crystal	case	theory	remark	thermodynamic energy threshold E_thr at 0 K [eV]
gas-phase negative ion formation via e⁻ + MoOCl(NH2) → MoCl(NH2)⁻ + O	-	B2GP-PLYP-D3(BJ)//ωB97X-D3(BJ)	not checked against measurements; a ground state's spin is unsure	5.60
ion-pair production in the gas phase (e + SnCl2(NH3) → NH3⁺ + SnCl2⁻ + e)	-	B2GP-PLYP-D3(BJ)//ωB97X-D3(BJ)	not checked against measurements	9.38
ion-pair production in the gas phase (e + ZrCl4(CO) → ZrCl3(CO)⁺ + Cl⁻ + e)	-	ωB97M-V//ωB97X-D3(BJ)	not checked against measurements	8.18
reaction Sc(SiH3)Cl2(g) + e⁻ → Sc(SiH3)Cl⁺(g, rearranged) + Cl⁻(g) + e⁻	-	B2GP-PLYP-D3(BJ)//ωB97X-D3(BJ)	not checked against measurements	8.35
gas-phase ion-pair formation e⁻ + ZnMe(hfac) → ZnMe⁺ + hfac⁻ + e⁻	hfac: hexafluoroacetylacetonato	r2SCAN-D4//ωB97X-D3(BJ)	not checked against measurements	7.83
gas-phase negative ion formation via e⁻ + ReOCl → ReCl⁻ + O	-	r2SCAN-D4//ωB97X-D3(BJ)	not checked against measurements; includes a large, rough spin-orbit shift	5.54
gas-phase ion-pair formation e⁻ + GeMe3(NH2) → GeMe3⁺ + NH2⁻ + e⁻	-	CCSD(T)//ωB97X-D3(BJ)	not checked against measurements	9.45
F⁺ + CHFC + 2e⁻ channel in electron ionization of gaseous CHF=CF	parent molecule: 1,2-difluorovinyl radical	ωB97M-V//ωB97X-D3(BJ)	not checked against measurements	21.70
neutral loss of CO on electron ionization of gaseous Cr(CO)3 (products: Cr(CO)2⁺ + CO + 2 e⁻)	-	ωB97M-V//ωB97X-D3(BJ)	not checked against measurements; a ground state's spin is unsure	6.43
the gas-phase dissociative electron attachment e⁻ + nHexNH2 → CH3CH2CH2CH2CH2CH2NH + H⁻	parent molecule: hexylamine	PBE0-D3(BJ)//ωB97X-D3(BJ)	not checked against measurements	3.48
gas-phase dissociative electron attachment e⁻ + Al(tBu) → Al⁻ + tBu	-	PBE0-D3(BJ)//ωB97X-D3(BJ)	not checked against measurements	1.79
gas-phase electron-impact dissociative ionization e + AsOF → AsO⁺ + F + 2e	-	ωB97M-V//ωB97X-D3(BJ)	not checked against measurements	13.17
gas-phase dissociative ionization e⁻ + SiBr(OMe)3 → Si(OMe)3 + Br⁺ + 2 e⁻	-	r2SCAN-D4//ωB97X-D3(BJ)	not checked against measurements	16.13
gas-phase reaction e + TiCl2I → TiCl2 + I⁺ + 2e	-	r2SCAN-D4//ωB97X-D3(BJ)	not checked against measurements; includes a large, rough spin-orbit shift	13.61
the gas-phase ion-pair formation e⁻ + GaCl2(OMe) → GaCl(OMe)⁺ + Cl⁻ + e⁻	-	r2SCAN-D4//ωB97X-D3(BJ)	not checked against measurements	8.47
gas-phase reaction e + CH3I → CH2I + H⁺ + 2e	-	B2GP-PLYP-D3(BJ)//ωB97X-D3(BJ)	this method's mean absolute error is over its lab check's limit	17.79